Simulation summary

According to optB86b-vdW, orthorhombic TiWSi4 (space group F222) (remark: doubtful: it includes the strain energy of another functional's geometry) has a formation enthalpy of -0.41 eV per atom.
According to PET-OMat-S (machine-learned potential), a neutral S vacancy defect (Vac_S) (next to 3 Sn) in trigonal SnPt3S2Se6 (space group P3m1) (36-atom cell, from the pure elements) (remark: doubtful: it includes the strain energy of another functional's geometry) has a defect formation enthalpy ΔHf of 1.09 eV.